amorphous TiO2 with 4.1 OH per nm², reaction C5H13O3Si* + H2O → C5H14O3Si + OH* at a full inhibitor layer of trimethoxy(propyl)silane (bound by Si(nPr)(OMe)3 + H* → SiC5H13O2* + CH4O; 2.0 per nm²), 1.46 nm² cell; r2SCAN+rVV10 (remark: one patch of a glass that a learned potential made; the reference surface relaxed to a lower form); length of the new O-Ti bond in the product 1.82 Å